Calculated properties

Q: What does HSE06 give for V_O–N complex near the a-Al<sub>2</sub>O<sub>3</sub>/a-InGa<sub>3</sub>Zn<sub>2</sub>O<sub>8</sub> interface (distance from interface 1 into the amorphous Al<sub>2</sub>O<sub>3</sub>: 5.2 Å) (remark: one site in one model; a lower structure may be missing; the defect moves or rebonds away from this site; includes a wider rearrangement of the stack; not checked against measurements)?
A: The E<sub>reaction</sub> (passivation, N<sub>2</sub> reservoir) at E<sub>F</sub> = E<sub>midgap</sub> of amorphous InGa<sub>3</sub>Zn<sub>2</sub>O<sub>8</sub>, negative for exothermic is 1.81 eV and the ΔE of the reaction defect + NH<sub>3</sub> → passivated defect + 3/2 H<sub>2</sub> at E<sub>F</sub> = midgap of amorphous InGa<sub>3</sub>Zn<sub>2</sub>O<sub>8</sub> (ΔE < 0 exothermic) is 2.92 eV.

Task: estimate the r²SCAN result for an O vacancy with added N near the interface of HfO2/SiO2 on Si0.75Ge0.25(001) strained to Si (0.1 Å from SiO<sub>2</sub>/Si<sub>0.75</sub>Ge<sub>0.25</sub> interface 1 on the upper (001) face of Si<sub>0.75</sub>Ge<sub>0.25</sub>, within the amorphous SiO<sub>2</sub>) (remark: one site in one model; not checked against measurements).
Answer: reaction energy ΔE of passivation by atom exchange with N<sub>2</sub> molecules, for a Fermi level in the middle of the Si<sub>0.75</sub>Ge<sub>0.25</sub> band gap (ΔE < 0 if exothermic) -0.90 eV and passivation reaction energy (negative if exothermic) from NH<sub>3</sub>, releasing 3/2 H<sub>2</sub>, Fermi level at mid-gap of Si<sub>0.75</sub>Ge<sub>0.25</sub> 0.09 eV

Task: estimate the r²SCAN result for an O vacancy with added N near the interface of amorphous HfO2 on amorphous In2O3 (2.0 Å into the amorphous HfO2 from interface 1) (remark: one site in one model; a lower state of another sort isn't counted; a lower structure may be missing; the defect moves or rebonds away from this site; includes a wider rearrangement of the stack; not checked against measurements).
Answer: E<sub>reaction</sub> (passivation, N<sub>2</sub> reservoir) at E<sub>F</sub> = E<sub>midgap</sub> of amorphous In<sub>2</sub>O<sub>3</sub>, negative for exothermic 0.83 eV and ΔE of the reaction defect + NH<sub>3</sub> → passivated defect + 3/2 H<sub>2</sub> at E<sub>F</sub> = midgap of amorphous In<sub>2</sub>O<sub>3</sub> (ΔE < 0 exothermic) 1.82 eV

Task: estimate the HISS result for an O vacancy with added N near the interface of amorphous HfO2 on amorphous SiO2 (2.0 Å into the amorphous HfO2 from interface 1) (remark: one site in one model; the defect moves or rebonds away from this site; a lower structure may be missing; not checked against measurements).
Answer: E<sub>reaction</sub> (passivation, N<sub>2</sub> reservoir) at E<sub>F</sub> = E<sub>midgap</sub> of amorphous HfO<sub>2</sub>, negative for exothermic 0.17 eV and ΔE of the reaction defect + NH<sub>3</sub> → passivated defect + 3/2 H<sub>2</sub> at E<sub>F</sub> = midgap of amorphous HfO<sub>2</sub> (ΔE < 0 exothermic) 1.40 eV

Q: What does r²SCAN give for an O vacancy with added N near the Al<sub>2</sub>O<sub>3</sub>/Si(001) interface (0.2 Å deep in a-Al<sub>2</sub>O<sub>3</sub> from interface 1 (top (001) surface of Si)) (remark: one site in one model; not checked against measurements)?
A: The passivation reaction energy referenced to molecular N<sub>2</sub> (E<sub>F</sub> at Si mid-gap, negative = exothermic) is -1.76 eV and the reaction energy for passivation by NH<sub>3</sub> with release of 3/2 H<sub>2</sub> (E<sub>F</sub> at Si mid-gap, negative = exothermic) is -0.77 eV.

Task: estimate the r²SCAN result for an O vacancy with added N near the interface of HfO2 on GaN(0001) (0.8 Å into the amorphous HfO2 from interface 1, the Ga face, (0001), of GaN against HfO2) (remark: one site in one model; includes a wider rearrangement of the stack; a lower structure may be missing; not checked against measurements).
Answer: reaction energy ΔE of passivation by atom exchange with N<sub>2</sub> molecules, for a Fermi level in the middle of the GaN band gap (ΔE < 0 if exothermic) -0.50 eV and passivation reaction energy (negative if exothermic) from NH<sub>3</sub>, releasing 3/2 H<sub>2</sub>, Fermi level at mid-gap of GaN 0.49 eV

Q: What does r²SCAN give for a V_O–N complex near the interface of Al<sub>2</sub>O<sub>3</sub> with Ga-terminated GaAs(001) (0.1 Å into the amorphous Al2O3 from interface 1, the upper cation-terminated (001) face of GaAs against Al2O3) (remark: one site in one model; includes a wider rearrangement of the stack; a lower structure may be missing; not checked against measurements)?
A: The reaction energy ΔE of passivation by atom exchange with N<sub>2</sub> molecules, for a Fermi level in the middle of the GaAs band gap (ΔE < 0 if exothermic) is 0.29 eV and the passivation reaction energy (negative if exothermic) from NH<sub>3</sub>, releasing 3/2 H<sub>2</sub>, Fermi level at mid-gap of GaAs is 1.28 eV.